At the r2SCAN level, glassy Co$_{0.61}$Ti$_{0.18}$Zr$_{0.11}$Hf$_{0.1}$ (remark: a learned potential made the glass) shows a harmonic specific heat at 500 K of 0.336 J/g·K and a harmonic specific heat at 600 K of 0.338 J/g·K.

According to r2SCAN+rVV10, Zn$_{0.46}$In$_{0.26}$Zr$_{0.15}$Ga$_{0.13}$O$_{1.345}$ glass (remark: a learned potential made the glass; this method failed its lab check; its conductivities tend to be low) has a κ$_{AF}$ at 300 K of 0.829 W/(m·K) and a thermal diffusivity D at T = 300 K of 0.318 mm²/s.

At the r2SCAN+rVV10 level, Hf$_{0.64}$Lu$_{0.3}$Ti$_{0.06}$O$_{1.85}$ glass (remark: a learned potential made the glass) shows a high-frequency relative permittivity (ε$_{∞}$) of 4.28 and a static dielectric constant of 19.3.

According to r2SCAN+rVV10, Al$_{0.6}$Zr$_{0.29}$Lu$_{0.11}$O$_{1.645}$ glass (remark: a learned potential made the glass) has a mass per unit volume of 4.72 g/cc.

At the r2SCAN+rVV10 level, Ge$_{0.23}$Sb$_{0.18}$Te$_{0.18}$Se$_{0.41}$ glass (remark: a learned potential made the glass) shows a harmonic specific heat at 500 K of 0.261 J/g·K and a harmonic specific heat at 600 K of 0.263 J/g·K.

At the r2SCAN+rVV10 level, Hf$_{0.54}$La$_{0.24}$Al$_{0.11}$Ti$_{0.11}$O$_{1.825}$ glass (remark: a learned potential made the glass) shows a harmonic specific heat at 100 K of 0.139 J/g·K, a harmonic specific heat at 150 K of 0.205 J/g·K, a harmonic specific heat at 200 K of 0.256 J/g·K, a harmonic specific heat at 250 K of 0.294 J/g·K, a harmonic specific heat at 300 K of 0.322 J/g·K and a harmonic specific heat at 400 K of 0.357 J/g·K.

At the r2SCAN+rVV10 level, Sn$_{0.48}$Zn$_{0.37}$Ge$_{0.15}$O$_{1.63}$ glass (remark: a learned potential made the glass; this method failed its lab check; its conductivities tend to be low) shows a κ$_{AF}$ at 300 K of 0.804 W/(m·K) and a thermal diffusivity D at T = 300 K of 0.313 mm²/s.

At the r2SCAN+rVV10 level, an amorphous solid of 64.5% SiO2, 35.5% Na2O by moles (remark: a learned potential made the glass; the cells have voids) shows an average Z*(Na) of 1.04 e, an average Z*(O) of -1.58 e and an average Z*(Si) of 2.87 e.